We ran harmonic transition-state theory on RPBE//rev-vdW-DF2 on the reaction Mo(CH2CHCH2)Cp(CO)2* → Mo(CH2CCH2)Cp(CO)2* + H* on Mo(321) precovered with 10.8 NH per nm² (1.67 nm² cell) (remark: may be too fast, as any rise to the separated fragments isn't counted) and found that its log10(reaction probability per collision from the gas) at 300 °C, site blocking by the layer ignored is -20.1.
We ran harmonic transition-state theory on r²SCAN+rVV10//rev-vdW-DF2 on the reaction chd* → cyclo[CH2CHCHCHCHCH]* + H* on Ru(0001) precovered with 2.5 acac per nm² (1.59 nm² cell, acac: acetylacetonate, chd: 1,3-cyclohexadiene) (remark: the same calculation in rev-vdW-DF2 missed its lab check on clean surfaces' barriers; any barrier to entering the layer is left out; may be too fast, as any rise to the separated fragments isn't counted) and found that its log10(reaction probability per collision from the gas) at 300 °C, site blocking by the layer ignored is 0.0.